Simulation summary

EuPt2Sr (No. 63) | r2SCAN meta-GGA | ρ_calc: 10.38 g/cm^3 | decomposition energy (negative if stable): 72 meV atom⁻¹ | cohesive energy: 4.74 eV atom⁻¹ | total DOS at the Fermi energy: 0.94 per eV per atom
AgClHgTe (No. 129) | r2SCAN+rVV10 | ρ_calc: 6.43 g/cm^3 | decomposition energy (negative if stable): 126 meV atom⁻¹ | cohesive energy: 2.26 eV atom⁻¹
LiO8V4 (No. 1) | r2SCAN+U | ρ_calc: 4.58 g/cm^3 | decomposition energy (negative if stable): 86 meV atom⁻¹
anticotunnite Na2S | r2SCAN meta-GGA | ρ_calc: 2.04 g/cm^3 | decomposition energy (negative if stable): 35 meV atom⁻¹ | cohesive energy: 2.94 eV atom⁻¹ [measured: Na2S (antifluorite, Fm-3m): cohesive energy 207.4 kcal/mol; Na2S (cubic, Fm-3m): density 1.856 g/cm³ (287 K)]
BCoMn (No. 63) | r2SCAN meta-GGA | ρ_calc: 7.28 g/cm^3 | decomposition energy (negative if stable): 68 meV atom⁻¹ | cohesive energy: 5.02 eV atom⁻¹ | total DOS at the Fermi energy: 0.40 per eV per atom
Cl2H7O5P3 (No. 1) | r2SCAN+D3 | ρ_calc: 1.77 g/cm^3
HfO8Th3 (No. 121) | r2SCAN meta-GGA | ρ_calc: 9.80 g/cm^3 | decomposition energy (negative if stable): 71 meV atom⁻¹ | cohesive energy: 7.93 eV atom⁻¹
FOTl (No. 29) | r2SCAN meta-GGA | ρ_calc: 9.50 g/cm^3 | cohesive energy: 3.28 eV atom⁻¹ [measured: FOTl (cubic, I213): density 9.9 g/cm³]
Bi2O2S (No. 148) | r2SCAN+D4 | ρ_calc: 8.14 g/cm^3 | decomposition energy (negative if stable): 22 meV atom⁻¹
CuFeI4 (No. 23) | r2SCAN+rVV10 | ρ_calc: 5.00 g/cm^3 | decomposition energy (negative if stable): -40 meV atom⁻¹ | cohesive energy: 2.79 eV atom⁻¹
F5PbTl3 (No. 79) | r2SCAN+rVV10 | ρ_calc: 8.07 g/cm^3 | decomposition energy (negative if stable): 96 meV atom⁻¹ | cohesive energy: 3.65 eV atom⁻¹
HfIrPt (No. 194) | GGA-PBE | ρ_calc: 18.52 g/cm^3 | cohesive energy: 7.28 eV atom⁻¹ | total DOS at the Fermi energy: 0.65 per eV per atom
KS3Ta (No. 33) | r2SCAN+rVV10 | ρ_calc: 4.23 g/cm^3 | cohesive energy: 4.99 eV atom⁻¹
AgCuF4 (P21/c) | r2SCAN meta-GGA | ρ_calc: 5.52 g/cm^3 | decomposition energy (negative if stable): 15 meV atom⁻¹ | cohesive energy: 3.29 eV atom⁻¹
PtIn (P63/mmc) | r2SCAN meta-GGA | ρ_calc: 12.66 g/cm^3 | decomposition energy (negative if stable): -34 meV atom⁻¹ | cohesive energy: 4.67 eV atom⁻¹ | total DOS at the Fermi energy: 0.30 per eV per atom
B2CoV2 (No. 127) | r2SCAN meta-GGA | ρ_calc: 6.51 g/cm^3 | decomposition energy (negative if stable): 42 meV atom⁻¹ | cohesive energy: 5.98 eV atom⁻¹ | total DOS at the Fermi energy: 0.36 per eV per atom
Co6HPt2 (No. 164) | r2SCAN meta-GGA | ρ_calc: 12.66 g/cm^3 | decomposition energy (negative if stable): 36 meV atom⁻¹ | cohesive energy: 4.74 eV atom⁻¹ | total DOS at the Fermi energy: 0.47 per eV per atom
BaMnPr2S5 (No. 140) | GGA-PBE | ρ_calc: 4.85 g/cm^3 | decomposition energy (negative if stable): 7 meV atom⁻¹
Os2TaTi (No. 123) | GGA-PBE | ρ_calc: 16.28 g/cm^3 | cohesive energy: 8.03 eV atom⁻¹ | total DOS at the Fermi energy: 0.83 per eV per atom
F3O3PSr2 (No. 9) | r2SCAN meta-GGA | ρ_calc: 4.08 g/cm^3 | decomposition energy (negative if stable): 21 meV atom⁻¹ | cohesive energy: 5.48 eV atom⁻¹
Bi2SSe2 (No. 62) | r2SCAN+rVV10 | ρ_calc: 7.32 g/cm^3 | decomposition energy (negative if stable): 19 meV atom⁻¹ | cohesive energy: 3.14 eV atom⁻¹
H8MgY2 (No. 139) | r2SCAN+rVV10 | ρ_calc: 3.68 g/cm^3 | decomposition energy (negative if stable): 65 meV atom⁻¹ | cohesive energy: 3.20 eV atom⁻¹
F2OTi (No. 148) | GGA-PBEsol | ρ_calc: 2.42 g/cm^3 [measured: F2OTi (cubic, Pm-3m): density 3.09 g/cm³ (X-ray diffraction)]
Be2C2W (No. 194) | r2SCAN meta-GGA | ρ_calc: 9.29 g/cm^3 | decomposition energy (negative if stable): 28 meV atom⁻¹ | cohesive energy: 6.37 eV atom⁻¹
Ho5Tl3 (No. 193) | GGA-PBE | ρ_calc: 10.32 g/cm^3 | decomposition energy (negative if stable): 9 meV atom⁻¹ | total DOS at the Fermi energy: 1.24 per eV per atom
As2Ba2Cd (No. 72) | r2SCAN meta-GGA | ρ_calc: 5.42 g/cm^3 | decomposition energy (negative if stable): 37 meV atom⁻¹ | cohesive energy: 3.30 eV atom⁻¹
LaSeBr (R-3m) | r2SCAN+rVV10 | ρ_calc: 5.33 g/cm^3 | decomposition energy (negative if stable): 59 meV atom⁻¹ | cohesive energy: 5.08 eV atom⁻¹
CrF6LiMn (No. 102) | r2SCAN+U | ρ_calc: 3.67 g/cm^3 | decomposition energy (negative if stable): 8 meV atom⁻¹ [measured: CrF6LiMn (trigonal, P321): density 3.698 g/cm³ (X-ray density)]
La2O3Sb2Ti2 (No. 139) | r2SCAN meta-GGA | ρ_calc: 6.27 g/cm^3 | cohesive energy: 5.88 eV atom⁻¹ | total DOS at the Fermi energy: 0.247 per eV per atom
Ba2ISb (No. 166) | GGA-PBE | ρ_calc: 4.64 g/cm^3 | decomposition energy (negative if stable): -44 meV atom⁻¹ | cohesive energy: 3.37 eV atom⁻¹
BC4N4Na (No. 227) | r2SCAN meta-GGA | ρ_calc: 1.12 g/cm^3 | decomposition energy (negative if stable): 437 meV atom⁻¹ | cohesive energy: 5.68 eV atom⁻¹ [measured: density 1.15 g/cm³ (cubic, single crystal, calculated from X-ray cell)]
N2NiTb2 (No. 139) | r2SCAN meta-GGA | ρ_calc: 9.33 g/cm^3 | decomposition energy (negative if stable): 66 meV atom⁻¹ | total DOS at the Fermi energy: 0.14 per eV per atom